DFT results

r²SCAN predicts that LaCeSn$_{6}$ (Fm$\bar{3}$m) has a largest local moment of 0.97 Bohr magnetons, a μ_0M_s of 0.06 T, a modulus of the electron spin polarization P(E$_{F}$) of 3 % and a min(E$_{non}$-FM) − E$_{FM}$ of 19 meV per magnetic atom. r²SCAN gives Cu$_{2}$CdSnSeS$_{3}$ (Cm) a volume of 22 A^3/atom. r²SCAN gives B2 MnNi (Pm-3m) a modulus of the electron spin polarization P(E$_{F}$) of 40 %. r²SCAN predicts that NaPd$_{3}$Si$_{2}$ (Imma) has a G of 53 GPa and a Young modulus of 140 GPa. r2SCAN+rVV10 gives ZrRh$_{2}$SnSb$_{2}$ (P$\bar{4}$m2) a net magnetic moment μ of 0.0 μ_B/atom. r²SCAN predicts that W$_{2}$MoN$_{3}$ (P4mm) has a volume of 11 A^3/atom. r2SCAN+rVV10 predicts that Ba$_{2}$Nd$_{2}$Cd$_{2}$H (I$\bar{4}$) (remark: 4f moments left out; the magnetic order is undecided) has a largest local moment of 0.06 Bohr magnetons, a μ_0M_s of 0.06 T and a modulus of the electron spin polarization P(E$_{F}$) of 21 %. HSE predicts that BeSnP2 (I-42d) has a calculated min. direct gap of 1.74 eV, a calculated band gap in the presence of spin-orbit coupling of 1.60 eV, a ρ$_{calc}$ of 4.00 g/cm³ and a decomposition energy ΔE$_{d}$ (compound minus competing phases) of 14 meV per atom. r2SCAN+rVV10 predicts that K2LuHfO3N (Pmn21) has a volume of 15 A^3/atom. DFT-LDA predicts that cobalt monotelluride (P4/nmm) has an enthalpy of formation of -0.1 eV per atom. As measured, CoTe (NiAs type, P63/mmc) has a formation enthalpy of -37.6 kJ/mol (298 K). r²SCAN predicts that NaW$_{3}$C$_{2}$N$_{2}$ (R3m) has a ρ$_{calc}$ of 12.14 g/cm³, a decomposition energy ΔE$_{d}$ (compound minus competing phases) of 32 meV per atom, an atomisation energy per atom of 6.58 eV per atom and a DOS at the Fermi level of 0.30 per eV per atom. r²SCAN predicts that a BiTh$_{2}$O$_{2}$(102) slab (I4/mmm) has a work function of 2.8 eV. band alignment in G0W0 (on r2SCAN's bands) predicts that a Li$_{2}$TaVO$_{6}$(11$\bar{2}$0) slab (R3) (remark: about 0.4 eV less on a face of like energy; a learned potential puts a cut that couldn't be used 0.21 J/m² lower) has an ionization energy (G0W0) of 8.99 eV and a one-shot GW electron affinity at the most stable facet of 4.85 eV. r²SCAN gives RhPt$_{2}$Cu (R$\bar{3}$m) a G of 90 GPa and a Young modulus of 241 GPa. HSE gives weberite calcium pyroantimonate a calculated min. direct gap of 4.16 eV, a ρ$_{calc}$ of 5.19 g/cm³ and a decomposition energy ΔE$_{d}$ (compound minus competing phases) of -70 meV per atom. r²SCAN predicts that Fe$_{6}$GeB$_{2}$ (Immm) has a volume of 10 A^3/atom.